Calculated properties

Within HISS, CdSe<sub>3</sub>Zn<sub>2</sub> in P3m1 (under 4.5 GPa pressure) (remark: without LO-TO splitting) is found to have a top zone-centre optical mode of 255 cm⁻¹.
AuCs<sub>3</sub>K<sub>2</sub>Sb<sub>2</sub> in R-3m was studied in DFT (PBEsol) (remark: without LO-TO splitting), where its top zone-centre optical mode equals 164 cm⁻¹.
Within DFT (PBEsol), GaO<sub>4</sub>Ta in Cmmm (+1% uniaxial deformation along [100]) (remark: without LO-TO splitting) is found to have a top zone-centre optical mode of 801 cm⁻¹.
InSc<sub>2</sub>Te in R3m was studied in DFT (PBEsol) (remark: without LO-TO splitting), where its top zone-centre optical mode equals 240 cm⁻¹.